Calculated properties

Task: estimate the LDA on r²SCAN+rVV10 geometries result for an isolated slab with 6 metal-atom layers built from bulk P42/nmc Hf0.5Zr0.5O2 in the (101) orientation (indexed on a 3.6 × 3.6 × 5.2 Å cell, Hf and Zr in alternate planes, bare, doped with 2 Ga for Hf and 1 O vacancy per 45 Å² cell, dopants in the outermost cation layer) (remark: not checked against measurements; the doped film is only metastable).
Answer: doping energy per Ga atom, β-Ga2O3 source and m-HfO2 sink 0.324 eV per Ga and change in E_vac(dopant side) − E_vac(far side) due to doping 0.01 eV